DFT results

Calculations on C on Hf's site near the interface of amorphous HfO2 on amorphous SiO2 (0.1 Å into the amorphous SiO2 from interface 2, at a site bonded to 7 O) with r2SCAN (remark: one site in one model; includes a wider rearrangement of the stack; not converged with the cell's size; the same calculation in HSE06 missed its lab check) yield a 0/-2 CTL referenced to the VBM of amorphous HfO2 of 2.91 eV and a -2/-4 CTL referenced to the VBM of amorphous HfO2 of 3.86 eV.